Task: estimate the SCAN+rVV10 result for Sr2ZnNBi(010) surface (P21/m, monoclinic) (8.4 Å film).
Answer: E_vac − E_CBM 3.0 eV

Q: What does PBEsol+D3(BJ) give for Zn3MgO4(100) surface (I4/mmm, tetragonal) (10.6 Å film)?
A: The E_vac − E_CBM is 3.8 eV.

Q: What does HISS give for a sheet of Hf3TiS3Se5 (Pm) (2 layers)?
A: The E_vac − E_CBM is 5.2 eV.

Q: What does DFT (PBEsol) give for ULi2Br6(110) surface (C2/m, monoclinic) (11.3 Å film)?
A: The E_vac − E_CBM is 4.9 eV.

Q: What does HISS give for a freestanding sheet of VOBr2 (Immm, orthorhombic) (2 layers) (remark: doubtful: this k-mesh is coarse for a metal)?
A: The E_vac − E_CBM is 6.1 eV.

Q: What does DFT (PBEsol) give for the (10-10) surface of NaSrBi (P-62m) (14.4 Å film)?
A: The E_vac − E_CBM is 2.7 eV.

Q: What does r²SCAN+D4 give for BaSe3(001) surface (Cmcm, orthorhombic) (5.8 Å film)?
A: The E_vac − E_CBM is 3.9 eV.

Q: What does DFT-LDA give for a freestanding sheet of MoWS3Se (Pmn21, orthorhombic) (1 layer) (remark: doubtful)?
A: The E_vac − E_CBM is 4.3 eV.

Q: What does HSE06 hybrid DFT give for CuYSe2(11-20) surface (P3m1, trigonal) (4.0 Å film)?
A: The E_vac − E_CBM is 2.9 eV.

Task: estimate the PBEsol+D3 result for CdBaOS(11-20) surface (P63mc, hexagonal) (10.4 Å film).
Answer: E_vac − E_CBM 2.1 eV

Task: estimate the r2SCAN meta-GGA result for Br(Cl) in a sheet of CoO8Cl2 (1 in 6).
Answer: E_vac − E_CBM 5.9 eV

Q: What does r²SCAN+SOC give for CdC4N2H4Cl2(100) surface (C2/m, monoclinic) (5.8 Å film)?
A: The E_vac − E_CBM is 4.1 eV.

Q: What does HSE06 hybrid DFT give for the (11-20) surface of Cd2Hg2SSe3 (P3m1) (4.3 Å film)?
A: The E_vac − E_CBM is 3.6 eV.

Q: What does DFT (PBEsol) give for the (100) surface of MgHg2Te3 (Cmc21) (20.6 Å film)?
A: The E_vac − E_CBM is 4.4 eV.

Q: What does HSEsol give for the (010) surface of HgZnS2 (Pmc21) (13.8 Å film)?
A: The E_vac − E_CBM is 4.4 eV.

Q: What does HLE17 give for a freestanding sheet of PdPt3S8 (R-3m, rhombohedral) (1 layer)?
A: The E_vac − E_CBM is 6.5 eV.